DFT results

compound  space group  theory  Pb 6s electron count per atom (filled states)  occupied Pb 6s band center relative to the valence band maximum [eV]  Pb 6p electron count per atom (filled states)  occupied Pb 6p band center relative to the valence band maximum [eV]  Zn 3d electron count per atom (filled states)  occupied Zn 3d band center relative to the valence band maximum [eV]
orthorhombic PbZn₂(BO₃)₂  Pccn, orthorhombic  DFT-r2SCAN  1.8  -5.40  1.0  -2.88  9.9  -4.24